[TM] monoclinic Ag2Lu2Ba2SeS5 (space group Cm): electron band mass = 0.45 m₀
[DFT (r2SCAN)] YInN2 (space group I41/amd): electron band mass = 0.20 m₀
[DFT-PBEsol] tetragonal Sn2BeMgAs4 (space group I-4): electron band mass = 0.06 m₀
[rVV10] monoclinic La4TeSe3S2 (space group Pm) (remark: doubtful): electron band mass = 0.75 m₀
[optB88-vdW] orthorhombic Al4InSbAs4 (space group Imm2): electron band mass = 0.08 m₀
[DFT-PBEsol] MgAg2TiSe4 (space group I-4) (remark: doubtful): electron band mass = 0.97 m₀
[HISS] LiLaSTe (space group P3m1) (remark: doubtful): electron band mass = 0.76 m₀
[DFT-PBEsol] orthorhombic Pb3BaS4 (space group Cmmm) (remark: doubtful): electron band mass = 0.16 m₀
[DFT-PBEsol] orthorhombic GaHI (space group Immm): electron band mass = 0.29 m₀
[DFT (r2SCAN)] rhombohedral SrRbCsTe2O8 (space group R3m): electron band mass = 0.51 m₀
[DFT (r2SCAN)] orthorhombic MgCa2SbAs (space group Cmc2_1): electron band mass = 0.34 m₀
[EV93] tetragonal KRbTe (space group P4/nmm): electron band mass = 0.30 m₀
[DFT (LDA)] cubic FeNbAs (space group F-43m): electron band mass = 0.29 m₀
[DFT-PBEsol] LiIrS2 (space group P-3m1) (remark: doubtful): electron band mass = 0.41 m₀
[r2SCAN+rVV10] rhombohedral ZnHg2PbS4 (space group R3m): electron band mass = 0.16 m₀
[r2SCAN+rVV10] trigonal ZrAgKF6 (space group P312): electron band mass = 0.71 m₀